## CaCrP2O7 (space group P-1), (100) slab, O termination above O, O and Ca, from the bulk band edges
HSE06 hybrid DFT results
electron affinity: 1.8 eV

## Mg5ZnO6 (space group C2/m), F on O's site, site 8j at 0.25 0.17 0.25, in the growth that favours it most
r2SCAN with HSE06 band edges results
remark: further charges may be stable
formation energy with Fermi level in mid gap: 0.48 eV

## monoclinic hafnium(IV) oxide, C–W complex (C(O)–W(Hf))
HSE06 hybrid DFT results
remark: C_O–W_Hf can rearrange into a lower defect
metastable transition level above valence band (+3/+2): 2.15 eV
metastable transition level below conduction band (+3/+2): 3.54 eV
metastable transition level above valence band (+2/+1): 2.54 eV
metastable transition level below conduction band (+2/+1): 3.15 eV
metastable transition level above valence band (+1/0): 1.93 eV
metastable transition level below conduction band (+1/0): 3.75 eV

## BaZnSnS4 (space group Fdd2), Sn monovacancy (V(Sn)), Wyckoff site 16b, x = 0.07, y = 0.38, z = 0.29
HSE06 hybrid DFT results
remark: further charges may be stable
transition level above valence band (+2/0): 1.20 eV
transition level below conduction band (+2/0): 2.22 eV
transition level above valence band (0/-2): 2.53 eV
transition level below conduction band (0/-2): 0.89 eV
transition level above valence band (-2/-4): 3.12 eV
transition level below conduction band (-2/-4): 0.29 eV

## Tm2Te3 (space group Fddd), neutral Te vacancy, site 16e at 0.38 0.12 0.12, Te-rich
r2SCAN+rVV10 results
defect formation energy: 4.0 eV

## Ag2SO3 (silver(I) sulfite) (space group P21/c), (010) slab, Ag termination above Ag and O
r2SCAN meta-GGA results
outer atoms move out from slab middle (Ag): -0.84 Å

## α-quartz SiO2 (space group P3221), As on Si's site next to C on Si's site
HSE06 hybrid DFT results
metastable transition level above valence band (+1/0): 4.20 eV
metastable transition level below conduction band (+1/0): 3.58 eV

## patrónite (vanadium tetrasulphide), (11-1) slab, 2 S termination above S
r2SCAN+rVV10 results
moment within spheres of topmost atoms (V): 0.96 μB